With DFT (r2SCAN), we obtain for Fe5Ni6Ga (space group Immm) a states at the Fermi level per eV per atom of its element (Fe 3d) of 0.64, a states at the Fermi level per eV per atom of its element (Ni 3d) of 0.36, a states at the Fermi level per eV per atom of its element (Ga 4s) of 0.055 and a states at the Fermi level per eV per atom of its element (Ga 4p) of 0.25.